Calculated properties

CaMg₂AgAu₄ intermetallic in No. 166 was studied in r²SCAN, where its principal component of the electric field gradient at the calcium site equals -0.66 ×10²¹ V/m², its electric field gradient asymmetry η at the calcium nucleus equals 0.00, its magnitude of C_Q(Ca) equals 0.650 MHz, its highest ν_NQR(Ca) equals 0.139 MHz, its principal component of the electric field gradient at the magnesium site equals 1.57 ×10²¹ V/m² and its electric field gradient asymmetry η at the magnesium nucleus equals 0.00.
Within r2SCAN+rVV10, C₄H₂N₃O₄Rb in No. 14 is found to have a principal component of the electric field gradient at the rubidium site of -5.45 ×10²¹ V/m², an electric field gradient asymmetry η at the rubidium nucleus of 0.40, a magnitude of C_Q(Rb) of 17.6 MHz and a highest ν_NQR(Rb) of 9.04 MHz.